Task: estimate the DFT-HSE06 result for Ni substituting for Ru (site 1 of 3) in Sc6Ru5Fe (C2/m) (1 in 10) (remark: doubtful: it includes the strain energy of another functional's geometry).
Answer: substitution energy 0.00 eV

Task: estimate the DFT-r2SCAN result for the Sc_La defect (site 4 of 4) in rhombohedral Ba3 La4 O9 (R3, #146) (substitution level 1/8).
Answer: substitution energy -0.95 eV

Task: estimate the r2SCAN+rVV10 result for the Pd_Au defect in tetragonal Au2 Ni1 (I4/mmm, #139) (substitution level 1/18) (remark: doubtful: it includes the strain energy of another functional's geometry).
Answer: substitution energy -0.28 eV

Q: What does MS0 give for S substituting for P in SrGe2P2 (R-3m) (1 in 14) (remark: doubtful: it includes the strain energy of another functional's geometry)?
A: The substitution energy is -0.26 eV.

Task: estimate the DFT-PBEsol result for Os substituting for Fe (9-fold site) in Fe3Al4 (I4/mmm) (1 in 15).
Answer: substitution energy 0.09 eV

Q: What does DFT-HSE06 give for the As_Si defect in cubic Ir1 Si1 Sr1 (P213, #198) (substitution level 1/8)?
A: The substitution energy is -0.51 eV.

Task: estimate the DFT-HSE06 result for Sn substituting for Zn in ZnTe (F-43m) (1 in 16) (remark: doubtful: it includes the strain energy of another functional's geometry).
Answer: substitution energy 1.95 eV

Task: estimate the DFT-r2SCAN result for the Co_Ni defect in tetragonal Ga1 Ni2 Sc3 (P4/mmm, #123) (substitution level 1/8).
Answer: substitution energy 0.50 eV

Q: What does DFT-r2SCAN give for Zn substituting for Cu in Cu2O3 (Fdd2) (1 in 12)?
A: The substitution energy is -0.82 eV.

Task: estimate the DFT-r2SCAN result for the Zn_Ga defect (site 4 of 4) in monoclinic gallium(III) sulfide (Ga2S3) (Cm, #8) (substitution level 1/12).
Answer: substitution energy 0.38 eV

Task: estimate the DFT-PBEsol result for Hg substituting for In in Mg2La3In (C2/m) (1 in 4).
Answer: substitution energy 0.02 eV

Q: What does DFT (LDA) give for the Cu_Ni defect (16-fold site) in cubic Ni5 Ta1 (F-43m, #216) (substitution level 1/20) (remark: doubtful: it includes the strain energy of another functional's geometry)?
A: The substitution energy is 0.08 eV.